Simulation summary

r2SCAN+SOC run on Ni3Cu3S8 in R-3m, Li substituting for Cu (6-fold site), 1 in 6 finished: mean density of states in a window of roughly ±0.4 eV centred on E_F = 0.576 states/eV per atom